Calculated properties

compound & symmetry & case & theory & remark & result & observed \\
\hline
Co2 Fe2 Ge1 & R3̄m, No. 166 & - & DFT-r2SCAN & - & bulk modulus K 184 GPa & - \\
HfTi2N4 & Pnma & - & DFT-r2SCAN & - & shear modulus μ 99 GPa; elastic modulus 257 GPa & - \\
As1 S1 Y2 & R3̄m, No. 166 & - & r2SCAN, with independent particles & - & extinction coefficient k of the film at 365 nm 1.23; refractive index n of the film at 365 nm 2.70 & - \\
C2 Nb1 Sc1 & R3̄m, No. 166 & - & DFT-r2SCAN & - & shear modulus μ 175 GPa; elastic modulus 421 GPa & - \\
Al1 Na1 S4 Zn2 & Pmn2₁, No. 31 & - & r2SCAN+rVV10 & - & V/N 21.0 Å³ per atom & - \\
Ba2 S4 Zr1 & I4/mmm, No. 139 & - & an optimally tuned hybrid with spin-orbit coupling & - & calculated VBM–CBM gap 1.81 eV & - \\
Ca2InTaO6 & R3 & - & DFT-HSE06 & - & calculated VBM–CBM gap 5.78 eV & - \\
S3 Se2 Y6 & C2/m, No. 12 & - & r2SCAN+rVV10 & - & enthalpy of formation -2.00 eV/atom & - \\
chalcopyrite CuBS₂ & - & - & r2SCAN with independent particles and HSE06's gap, where absorption reaches 1 per μm & 0.59 eV above the gap & photon energy at which the absorption coefficient reaches 1 μm⁻¹ 3.33 eV & - \\
H7 La1 Ni5 & Cmc2₁, No. 36 & - & DFT-r2SCAN & - & V/N 8.2 Å³ per atom & - \\
Ag2 Se4 Si1 Sr1 & I222, No. 23 & - & r2SCAN+rVV10 & - & calculated Kane energy at the minimum direct band gap 0.06 eV & - \\
ZnCo3Fe8O16 & P1 & - & r2SCAN+U & without LO-TO splitting & maximum zone-center phonon frequency (no LO-TO splitting) 692 cm^-1 & - \\
Al1 As3 Ba3 & Cmce, No. 64 & - & DFT-r2SCAN & - & mass per unit volume 4.78 g/cm^3; decomposition energy ΔE_d (compound minus competing phases) -46 meV atom⁻¹; energy of cohesion 3.90 eV/atom & density = 4.87 g/cm³ (orthorhombic, 200 K, from X-ray cell) \\
Sr3Nb2O8 & R-3m & - & a learned potential, harmonic, on a structure that the potential relaxed and DFT didn't & - & MLIP-predicted lowest ω_opt(Γ) (< 0 if imaginary) -113 cm^-1; MLIP highest zone-center phonon frequency without the non-analytical correction 889 cm^-1; lowest phonon frequency at cell-doubling wavevectors from a machine-learning potential (negative if imaginary) -113 cm^-1; most negative phonon frequency (MLIP, 0 if no imaginary modes) -113 cm^-1; upper limit of the phonon spectrum predicted by an ML potential 948 cm^-1 & - \\
orthorhombic Ag₃Sn & - & - & DFT-r2SCAN & - & minimum over directions of the r2SCAN phonon-limited resistivity ρ at 300 K 8.04 μΩ-cm & - \\
fayalite (Fe₂SiO₄) & - & double counting: following, kelvin: 600 & PBEsol+DMFT at 600 K, paramagnetic & - & E_g (DMFT, paramagnetic) 3.4 eV; max. long-lived local moment m_z (DMFT, PM phase) 3.88 Bohr magnetons; maximum instantaneous local moment along a single axis (DMFT) 3.90 Bohr magnetons & - \\